Calculations on tetragonal Ni5Ir4 (100) (I4/mmm, #139) (d_slab = 7.8 Å) with PET-OMat-S (machine-learned potential) yield a γ_surf of 2.93 J/m2. Calculations on Zn substituting for Al in Mg4Pt5Al (P4/mmm) (1 in 4) with HSE06 yield a substitution energy E_sub of 0.93 eV. With LDA, we obtain for a neutral V_Zr center (4-fold site) in tetragonal PbZr3O8 (I-42m, #121) (24-atom host supercell) a total spin magnetic moment of the cell of 3.999 μ_B and a max. atomic spin moment ms of 0.590 μ_B. Calculations on monoclinic AuPS2 (Pm, #6) with r²SCAN (remark: doubtful: it includes the strain energy of another functional's geometry) yield a ΔHf of -0.17 eV per atom. With HSE12, we obtain for monoclinic Sn3Ba2O8 (110) (C2/m, #12) (d_slab = 17.1 Å) a calculated minimum vertical band gap of 4.155 eV. Calculations on a Re_Ta center in rock-salt TaC (substitution level 1/16) with r²SCAN yield a DOS within ~0.4 eV of EF of 0.313 states/eV per atom. Calculations on Sr2Ag3ZnAl4 (C222) with LDA yield a DOS within ~0.4 eV of EF of 0.470 states/eV per atom. Calculations on a neutral V_Zr center (4-fold site) in monoclinic TiZr2N2 (C2/m, #12) (30-atom host supercell) with r²SCAN yield an average outward displacement of the defect's nearest neighbors of 0.075 Å and a largest atomic shift in the host crystal of 0.126 Å. Calculations on orthorhombic Al4InAs3Sb2 (Imm2, #44) with PET-OMAD-S (machine-learned potential) yield an incompressibility of 56 GPa. With r²SCAN, we obtain for cubic Co8N (111) (Fm-3m, #225) (d_slab = 4.1 Å) (remark: doubtful) a spin polarisation near the Fermi level of -85.75 %. Calculations on a neutral V_Sr center in monoclinic LaSr2SbO6 (P2_1/c, #14) (40-atom simulation cell, with respect to the elemental phases) with HSE06 (remark: doubtful: it includes the strain energy of another functional's geometry) yield a defect formation energy of 9.72 eV. Calculations on orthorhombic AgCuSb2S4 (Pmn2_1, #31) with r²SCAN yield a conduction-band effective mass of 0.37 m0. Calculations on orthorhombic GaInAuCa (110) (Cmc2_1, #36) (d_slab = 4.2 Å) with LDA yield an electron work function of 2.78 eV. Calculations on cubic InP (110) (F-43m, #216) (d_slab = 10.4 Å) with PBEsol yield an electron affinity of 4.19 eV. When it is measured, the electron affinity is 4.38 eV (single crystal, (110) face, photoelectric threshold minus gap). With PBEsol, we obtain for monoclinic RhSbO4 (P2_1/c, #14) a hole effective mass (harmonic mean over directions) of 2.168 m0, a polycrystalline shear modulus in the Voigt-Reuss-Hill approximation of 98.52 GPa, a Young's modulus E in the Hill approximation of 251.9 GPa, a Poisson's ratio νH in the Hill approximation of 0.278 and a longitudinal sound velocity vl (polycrystalline) of 6.681 km/s. With r²SCAN, we obtain for a (100) film of TiRhSi (about 12 Å thick, with Nb for the outermost Ti) a magnetization M of 0.09 μB/atom. Calculations on orthorhombic Al4HgZnPt10 (Immm, #71) with r²SCAN yield a cell volume per atom of 15.0 Å³ per atom. With PBEsol, we obtain for monoclinic Al8Cu2Co (001) (C2/m, #12) (d_slab = 14.9 Å) an electron work function of 4.22 eV. With PBEsol+D3(BJ), we obtain for trigonal BeMgSe2 (11-20) (P3m1, #156) (d_slab = 9.7 Å) a calculated minimum vertical band gap of 2.862 eV. With LDA, we obtain for tetragonal Au2Nb (I4/mmm, #139) a DOS within ~0.4 eV of EF of 0.698 states/eV per atom. Calculations on the (001) surface of Cs2VF4 (I4/mmm) (14.6 Å film) with HSE06 (remark: not the ground state) yield an electron affinity of 0.38 eV. With BLYP, we obtain for orthorhombic NiHfGe2 (100) (Pmn2_1, #31) (d_slab = 7.8 Å) a DOS within ~0.2 eV of EF of 0.580 states/eV per atom. With r²SCAN+D3(BJ)-ATM, we obtain for monoclinic HgIn4Te3 (110) (P2/c, #13) (d_slab = 11.1 Å) a calculated E_gap of 0.00 eV. With PBEsol, we obtain for rhombohedral MgHgTe2 (11-20) (R3m, #160) (d_slab = 6.9 Å) a γ_surf of 0.29 J/m2. With r²SCAN, we obtain for a neutral W vacancy in W3Ni2N (P4132) (24-atom cell) a largest atomic shift in the host crystal of 0.091 Å. Calculations on tetragonal In7Pd2Sc (I4/mmm, #139) with r²SCAN yield a DOS within ~0.2 eV of EF of 0.297 states/eV per atom. Calculations on an Al_Pt center in rhombohedral PtTe (R-3m, #166) (substitution level 1/14) with HSE06+D3(BJ) yield a DOS within ~0.4 eV of EF of 0.377 states/eV per atom. Calculations on a Hf_Zr center in trigonal Nb2ZrCN2 (P-3m1, #164) (substitution level 1/4) with PET-OMat-S (machine-learned potential) yield a substitution energy E_sub of -0.14 eV. Calculations on a neutral V_Ga center in rhombohedral AlGaIrCa (R3m, #160) (52-atom simulation cell, with respect to the elemental phases) with HSE06 (remark: doubtful: it includes the strain energy of another functional's geometry) yield a defect formation energy of 1.93 eV. With HSE06, we obtain for a Ge_N center in orthorhombic Sn2CN2O (Pccn, #56) (substitution level 1/16) a calculated occupied-unoccupied gap of 0.670 eV, a total spin magnetic moment of the cell of 1 μ_B and a max. atomic spin moment ms of 0.229 μ_B. Calculations on rhombohedral Hg3CdTe4 (11-20) (R3m, #160) (d_slab = 9.2 Å) with PBEsol (remark: doubtful: the cells may differ in a second way, such as a distortion that only some of them made, so their differences needn't come from the stated change) yield an electron affinity of 4.20 eV. With rVV10, we obtain for trigonal Pt3Sn2S3Se7 (P3m1, #156) a lattice parameter a of 3.805 Å and a unit cell dimension c of 27.27 Å.